First-principles data

compound	system	theory	remark	isotropic component of the ¹H hyperfine tensor [MHz]	¹H anisotropic hyperfine constant b (A∥ = a + 2b) [MHz]	Voronoi spin population of the atom [electrons]
c-boron nitride	complex formed by a sulfur substitutional on nitrogen and a hydrogen interstitial, charge +1, spin 1/2, about Cs symmetry, nucleus: H with 1 N at 1.03 Å and 1 B at 1.34 Å, part of the defect, 1.34 Å from the atom with the most spin	PBEsol on HSE06 geometries	this charge is never the stable one	-1.52	45.6	0.125